Task: estimate the DFT (r2SCAN) result for orthorhombic ScCoAl2 (Pnma).
Answer: average Sc Bader charge 1.51 e, average Co Bader charge -3.62 e and average Al Bader charge 1.05 e

Q: What does DFT (r2SCAN) give for rhombohedral AgNiTe2 (R-3m)?
A: The EFG Vzz (Ag) is -1.50 ×10²¹ V/m², the η of the EFG at Ag is 0.00, the EFG Vzz (Ni) is 0.70 ×10²¹ V/m², the η of the EFG at Ni is 0.00, the Ni quadrupolar coupling magnitude is 2.74 MHz and the max. NQR freq. (Ni) is 1.37 MHz.

Task: estimate the DFT (r2SCAN) result for orthorhombic NaRh2O4 (Pnma).
Answer: average Na Bader charge 0.88 e, average Rh Bader charge 1.48 e and average O Bader charge -0.96 e

Task: estimate the r²SCAN+U result for trigonal TlNiMo2O8 (P-3m1).
Answer: E_hull 94 meV/atom, calculated density 5.24 g cm⁻³ and DFT+SOC formation energy -1.575 eV/atom

Task: estimate the DFT (r2SCAN) result for orthorhombic Y3Ag2Sn (Cmmm).
Answer: orbital-resolved DOS at EF for Y 4d (eV⁻¹ per Y atom) 1.13, orbital-resolved DOS at EF for Ag 4d (eV⁻¹ per Ag atom) 0.080, orbital-resolved DOS at EF for Sn 5s (eV⁻¹ per Sn atom) 0.017 and orbital-resolved DOS at EF for Sn 5p (eV⁻¹ per Sn atom) 0.39

Q: What does DFT (r2SCAN) give for Zr2Fe3Co (R-3m)?
A: The mean atomic volume is 14.8 Å³/atom.

Q: What does hybrid DFT (HSE06) give for orthorhombic CsAl3P6O20 (Aea2)?
A: The calculated minimum direct band gap is 7.48 eV and the calculated Eg (with SOC) is 7.48 eV.

Q: What does DFT (r2SCAN) give for tetragonal Ti2MoB2 (P4/mbm)?
A: The Mo quadrupolar coupling magnitude is 5.67 MHz, the max. NQR freq. (Mo) is 1.70 MHz, the EFG Vzz (B) is 0.62 ×10²¹ V/m², the η of the EFG at B is 0.16, the B quadrupolar coupling magnitude is 0.605 MHz and the max. NQR freq. (B) is 0.304 MHz.